First-principles data

When an atomic S adsorbate on the (111)-oriented surface of Ni (nickel) (No. 225) (S* on the hcp site in the middle of the terrace (CN = 3 to terrace Ni), one adsorbate per 7.3 Å step length, non-reconstructed (332) vicinal slab, 11.3 Å terraces, close-packed B-step with a triangular microfacet) is calculated with DFT-PBEsol (remark: not checked against measurements), the energy relative to the most stable terrace site is 0.07 eV.
We ran rev-vdW-DF2 on the reaction cyclo[C(CHCH)CHCHCHCH]* + O* → cyclo[C(CCH)CHCHCHCH]* + OH* on Mo(110) and found that its C-H separation at the saddle point for the dissociating bond is 1.53 Å, its hydrogen-oxygen distance in the activated complex (bond being formed) is 1.24 Å, its TS imaginary mode frequency with a frozen slab (absolute value) is 1506 cm^-1, its total net Bader charge of the adsorbed species in the TS geometry is -2.59 e and its ΔE_ZPE‡ for the forward reaction is -0.13 eV.
When an isolated neutral Ni–Tl atom pair (most stable electronic state found, E = 0 for the dissociated atoms) is calculated with scalar-relativistic Hartree-Fock (remark: not checked against measurements; lacks spin-orbit coupling, which matters here), the two-body interaction energy at 1.6 Å separation is 16.39 eV, the two-body interaction energy at 1.8 Å separation is 7.770 eV, the two-body interaction energy at 2 Å separation is 3.965 eV and the two-body interaction energy at 2.2 Å separation is 1.912 eV.
When an O atom (bonded to 3 In and 1 Zn; 3.28 Å from the defect) at an O vacancy holding one H (charge +1; as H on metal; the missing O was bonded to 3 In; nearest metals In at 2.1 Å, In at 2.3 Å, In at 2.4 Å, In at 2.9 Å and Zn at 3.2 Å) in a-InGaZnO (In:Ga:Zn = 10:1:1) is calculated with LAK on r²SCAN geometries (remark: such values missed their lab check; a learned potential made the glass), the electric quadrupole coupling constant C_Q of the O-17 nucleus is 3.08 MHz.